DFT results

Formula	Symmetry	System	Functional	Remark	Result
a single Mo adatom on Cu(110) under 1.5% of biaxial compression	-	-	transition-state theory on r²SCAN+rVV10	not checked against measurements; the adatom is metastable, as it's lower once it enters or rearranges the surface; functionals disagree on its spin	rate per path of hopping in the second easiest direction (25 °C) 6.1e-09 s⁻¹; rate per path of hopping in the second easiest direction (100 °C) 9.2e-05 s⁻¹; rate per path of hopping in the second easiest direction (250 °C) 5.4 s⁻¹; rate per path of hopping in the second easiest direction (400 °C) 2300 s⁻¹
alpha-quartz SiO2	P3221	P on O's site, net spin 1 μB at charge 0 and 0 μB at charge -1	HSE06 + one-dimensional multiphonon theory	depends on where the coupling is taken; such values missed their lab check badly, and real capture can be far faster	direct multiphonon capture cross-section at 300 K (electron capture at charge 0) 9.6e-22 cm²; direct multiphonon capture cross-section at 150 K (electron capture at charge 0) 4.3e-22 cm²; direct multiphonon capture cross-section at 450 K (electron capture at charge 0) 3.4e-21 cm²; direct multiphonon capture coefficient at 300 K (electron capture at charge 0) 1.6e-14 cm³/s; activation energy of the capture cross-section near 300 K (electron capture at charge 0) 0.06 eV
gas-phase dissociation AlH(OMe)2⁻ → Al(OMe)2⁻ + H	-	-	ωB97M-V//ωB97X-D3(BJ)	not checked against measurements; the ion is at best metastable	dissociation energy at 0 K 2.05 eV
TaP	I4_1md	suspended (001)-oriented film, 2.28 nm in thickness,, 16-atomic-layer slab, asymmetrically terminated, topmost layer Ta	RPBE on rescaled r²SCAN geometries	functionals differ widely on its moments	density of states at the Fermi level 0.286 states/(eV atom)
gas-phase reaction RuCp(SiH3)(CO)2 → RuCp(SiH3)(CO) + CO	-	-	a collision-limit estimate on r²SCAN-D4//PBE0-D3(BJ)	not checked against measurements	log10 of an upper bound on the high-pressure rate constant in s⁻¹ (200 °C) -5.1; log10 of an upper bound on the high-pressure rate constant in s⁻¹ (300 °C) -1.0; log10 of an upper bound on the high-pressure rate constant in s⁻¹ (400 °C) 1.8
AlF3 + SiH2Cl2 → Al(SiHCl2)F2 + HF (silylation, gas phase)	-	-	transition-state theory with Eckart tunneling on PW6B95-D3(BJ)//ωB97X-D3(BJ)	not checked against measurements	log10 of the rate constant in cm³ molecule⁻¹ s⁻¹ (100 °C, high-pressure limit) -36.4; log10 of the rate constant in cm³ molecule⁻¹ s⁻¹ (200 °C, high-pressure limit) -31.6; log10 of the rate constant in cm³ molecule⁻¹ s⁻¹ (300 °C, high-pressure limit) -28.4; log10 of the rate constant in cm³ molecule⁻¹ s⁻¹ (400 °C, high-pressure limit) -26.1
bare W(110)	-	ordered monolayer of the thiol C6H6S (R-SH → RS* + ½ H2, R = phenyl)	rev-vdW-DF2	this kind of calculation missed its lab check	packing density with the lowest energy per molecule (out of 3.54, 4.04 and 4.72) 3.54 molecules/nm²
gas-phase electron-impact dissociative ionization e + WHCl2 → WCl2⁺ + H + 2e	-	-	CCSD(T)//ωB97X-D3(BJ)	not checked against measurements	thermochemical threshold energy at 0 K 10.93 eV
gaseous TiCpCl	-	name: chloro(cyclopentadienyl)titanium	ωB97M-V//ωB97X-D3(BJ)	-	change in the cation's energy on relaxing from the neutral's geometry -0.11 eV
V_O+NH near the interface of amorphous Al2O3 on amorphous In3GaZn2O8	-	at a depth of 0.4 Å in amorphous In3GaZn2O8 from interface 1	HSE	one site in one model; a lower structure may be missing; includes a wider rearrangement of the stack; not checked against measurements	binding energy (positive if bound) relative to a free NH radical (Fermi level at the VBM of amorphous In3GaZn2O8) 3.98 eV; binding energy (positive if bound) relative to a free NH radical (Fermi level at mid-gap of amorphous In3GaZn2O8) 2.42 eV
an isolated pair of neutral Kr and Ru atoms	-	lowest electronic state found, spin-unrestricted	scalar-relativistic r²SCAN	-	expectation value of S² (1.4 Å apart) 2.01; expectation value of S² (1.5 Å apart) 2.01; expectation value of S² (1.6 Å apart) 2.01; expectation value of S² (1.8 Å apart) 2.01; expectation value of S² (2 Å apart) 2.01; expectation value of S² (2.2 Å apart) 2.02
Si–N bond cleavage in the silicon nitride cluster model Si(NHSiH3)3-NH2 by HF with acetic acid in aqueous solution	-	3 additional explicit water molecules, 1 M preassociated etchant, associative pathway	ωB97M-V/SMD//B3LYP-D4	this method missed its lab check	Gibbs energy of the reactant complex relative to the separated reactants (25 °C) -13.0 kJ/mol; Gibbs energy of the first transition state relative to the separated reactants (Si-F forms, 25 °C) 7.2 kJ/mol; Gibbs energy of the intermediate relative to the separated reactants (adduct, 25 °C) -46.6 kJ/mol; Gibbs energy of the second transition state relative to the separated reactants (Si-N breaks, 25 °C) -22.8 kJ/mol; Gibbs energy of the product complex relative to the separated reactants (25 °C) -70.2 kJ/mol
a-InGaZnO4	-	In atom (bonded to 6 O; 3.08 Å from the defect) at interstitial H (charge +1; as a hydroxyl; nearest metals Ga at 2.5 Å, Zn at 2.5 Å, Zn at 2.5 Å, Zn at 2.6 Å and Ga at 3.0 Å)	r²SCAN	not checked against measurements; a learned potential made the glass; without the cell's charged background, about 0.2 eV higher per unit of positive charge; with the core hole its sign may differ	initial-state In 1s binding-energy shift (relative to its element's mean in the defect-free film) 0.33 eV; initial-state In 1s binding-energy shift (relative to the same atom without the defect) 0.28 eV
aqueous cleavage of the Si-O bond of Si(OSi(OH)3)F2-OSi(OH)3 (a cluster model of SiO2) by water	-	microsolvated by 3 additional waters, in pure water, associative channel	ωB97M-V/SMD//B3LYP-D4	this method missed its lab check	gas-phase electronic part of the Gibbs energy barrier at 25 °C 48.8 kJ/mol; continuum solvation part of the Gibbs energy barrier at 25 °C -66.3 kJ/mol; zero-point part of the Gibbs energy barrier at 25 °C 3.7 kJ/mol; thermal enthalpy part of the Gibbs energy barrier at 25 °C -4.4 kJ/mol; entropic (-TΔS) part of the Gibbs energy barrier at 25 °C 56.8 kJ/mol
the aqueous cleavage of the Si-N bond of Si(NH2)3-NHSiH3 (a cluster model of silicon nitride) by HF with acetic acid	-	3 further explicit waters, etchant at 1 mol/L, its parts already together, an alternative to the lowest path found, associative path	LC-ωPBE-D3(BJ)/SMD//B3LYP-D4	this method missed its lab check; ωB97M-V's Si-N barriers are far below those from measured etch rates	Gibbs energy barrier at 25 °C (largest rise from the reactants or any minimum reached first) 58.0 kJ/mol
a free-standing (011) film of 8 cation layers cut from monoclinic (P21/c) HfO2	-	with 1 H2O taken up on each face per 37 Å² cell	PBEsol on r²SCAN+rVV10 geometries	not checked against measurements	energy relative to the bulk monoclinic (P21/c) phase and free H2O at 0 K 202.7 meV per cation